First-principles data

A Ga atom (bonded to 4 O; 2.50 Å from the defect) at interstitial H (charge -1; as a hydroxyl; nearest metals In at 2.5 Å, Ga at 2.5 Å, Ga at 2.6 Å, Zn at 2.6 Å and In at 3.1 Å) in amorphous InGaZnO4 with a low mass density of 5.53 g cm⁻³ was studied in LAK on r2SCAN geometries (remark: such values missed their lab check; a learned potential made the glass; metals trap two of the electrons, and in HSE06 such forms are almost never as stable as charge +1; includes a lasting rearrangement of the glass; the sign means little, as η is near 1), where its ⁷¹Ga quadrupolar coupling constant C_Q equals 23.6 MHz.